free-standing (110) slab of monoclinic (P21/c) ZrO2 with 8 cation layers, H2O coverage of 1 per 39 Å² on each side by r2SCAN+rVV10 (remark: not checked against measurements) => change from the bulk in the spacing between cation layers 1 and 2 (counted from the surface, mean of both faces) -11.1 %, change from the bulk in the spacing between cation layers 2 and 3 (counted from the surface, mean of both faces) 4.8 %, change from the bulk in the spacing between cation layers 3 and 4 (counted from the surface, mean of both faces) -3.4 %, change from the bulk in the spacing between cation layers 4 and 5 (counted from the surface, mean of both faces) 2.2 %